Computed values

Crystal, System, Functional, Remark, Minimum principal component of the elastic dipole tensor for q = 0 (positive = expansive) [eV], Median of the three elastic dipole tensor eigenvalues for the defect with charge 0 (positive when the crystal tends to expand) [eV], Largest principal value of the elastic dipole tensor in charge state 0 (positive for lattice expansion) [eV]
4H-SiC, "Mg–H complex (Mg_Si–H_i), global-minimum configuration found for each charge state", HSE06, not checked against measurements, 9.8, 14.1, 18.8